Computed values

At the DFT (r2SCAN) level, Ga3P2As in P63mc shows an a of 3.892 Å and a lattice constant c of 19.27 Å.

According to PET-OMat-S (machine-learned potential), a Se dopant on a P site in CeRu2P2 in I4/mmm (1 in 10) has a substitutional energy of 1.35 eV.

At the r2SCAN+SOC level, ordered Zr0.5Ti0.5Sb in P21 shows a density of states within about 0.4 eV of the Fermi energy of 0.519 states/eV per atom.

According to DFT (LDA), a Ti2Ag(101) slab in I4/mmm (14.1 Å film) has a density of states within about 0.2 eV of the Fermi energy of 1.039 states/eV per atom.